First-principles data

At the r2SCAN level, La2Pt4Ge3P (P-4m2) shows an absorption cross section per particle volume (C_abs/V) for a small sphere immersed in water, 400 to 700 nm of 18 μm²/μm³ and an absorption cross section per particle volume (C_abs/V) for a small sphere immersed in water, 700 to 1350 nm of 7.8 μm²/μm³.

According to r²SCAN+rVV10, TaNb2Se4S2 (#8) has a net magnetic moment μ of 0.0 μ_B/atom.

At the r2SCAN level, LaMg2Pd9 (#123) shows a ρλ along the worst axis of 15.5 ×10⁻¹⁶ Ω m².

At the r2SCAN level, Sc2MgHfP4 (P2/m) shows an EFG V_zz (Mg) of 0.39 ×10²¹ V/m², a magnesium electric field gradient (EFG) asymmetry parameter of 0.10, an abs(C_Q) for Mg of 1.90 MHz, a position of the highest-frequency peak in the magnesium NQR spectrum of 0.568 MHz, an EFG V_zz (Hf) of -4.80 ×10²¹ V/m² and a hafnium electric field gradient (EFG) asymmetry parameter of 0.45.

According to r2SCAN, Ta8Ru (#139) has an elastic modulus c11 of 305 GPa, an elastic modulus c12 of 158 GPa, an elastic modulus c13 of 182 GPa, an elastic modulus c33 of 296 GPa, an elastic modulus c44 of 68.1 GPa and an elastic modulus c66 of 59.1 GPa.

According to r2SCAN, Cs4TlPu3O12 (C2/m) has an electron mass in a direction 9° away from the perpendicular to the b–c plane of 2.2 m_0, an electron effective mass m_e* at 9° from c of 3.8 m_0 and a m_e*[010] of 4.2 m_0.

At the r2SCAN level, U6Mn (#140) shows a mean atoms-in-molecules (AIM) basin volume for U of 20.6 Å3 and a mean atoms-in-molecules (AIM) basin volume for Mn of 13.6 Å3.

At the r2SCAN level, CuScS2 (#62) shows a Cu 3d orbital occupancy per atom of 9.7, a mean energy of the filled copper 3d states measured from the valence band edge of -2.09 eV, a Sc 3d orbital occupancy per atom of 1.7, a S 3p orbital occupancy per atom of 4.9 and a mean energy of the filled sulfur 3p states measured from the valence band edge of -3.47 eV.

At the r²SCAN+rVV10 level, BaRh4Sb12 (#204) shows a theoretical energy gap including spin-orbit interaction of 0.00 eV.

At the r2SCAN level, FeCuSb (#129) shows an elastic modulus c11 of 152 GPa, an elastic modulus c12 of 99.2 GPa, an elastic modulus c13 of 66.5 GPa, an elastic modulus c33 of 187 GPa, an elastic modulus c44 of 47.4 GPa and an elastic modulus c66 of 59.3 GPa.

At the r2SCAN level, Sr4RhGa3 (#25) shows a bare conduction-electron plasma energy E_p of 2.61 eV, a lowest bare plasma energy over all polarisations of 2.00 eV, a lowest plasmon excitation energy of 10.32 eV, a −ε_1/ε_2 at 633 nm of 0.12, a solar absorptance of an opaque sample of 47 % and a luminous transmittance of a 10 nm thick film of 37 %.

At the r2SCAN level, Cu2CdGeSe4 (Pc) shows an atomic volume of 23 Å^3/atom.